Compound	Case	Method	Remark	Result
B2 LuPd	structure optimized with r2SCAN	r2SCAN + Boltzmann transport with a constant mean free path	this method missed its lab check	apparent carrier conc. n_Hall at 295 K (from magnitude of avg. R_H) 8.45 ×10²² cm⁻³; μ_H/λ at 295 K (mean free path λ in nm) 0.878 cm²/(V s)
biaxially strained (−3.0%) clean Ge(001)-(2×1)	reaction SiHCl3(g) → SiHCl2* + Cl* (dissociative adsorption; the two halves go to the two atoms of one dimer) at whichever two nearby dimer atoms give the lowest path (bare Ge and bare Ge), surface supercell of 2.41 nm²	r2SCAN+rVV10	-	d(Si–Ge) at the TS (bond formed) 2.69 Å; d(Cl–Ge) at the TS (bond formed) 2.54 Å; d(Si–Cl) at the TS (bond cleaved) 2.20 Å; lower-bound estimate of the transition structure's imaginary frequency 35 cm-1
gas-phase reaction cyclo[CH2CHCHCH2CHCHCHCH] → cyclo[CHCHCHCHCHCHCHCH] + H2	-	CCSD(T)//PBE0-D3(BJ)	the same calculation in ωB97M-V missed its lab check on main-group barriers	activation enthalpy at 298 K (one step) 295.5 kJ mol⁻¹
reaction MoCp(CO)2(NO)* → MoCp(CO)(NO)* + CO* on Mo(111)	-	optB88-vdW//rev-vdW-DF2	the same calculation in rev-vdW-DF2 missed its lab check; it probably has a faster way to split	transition-state energy relative to the adsorbed reactant 0.12 eV; transition-state energy relative to the gas-phase reactant -5.20 eV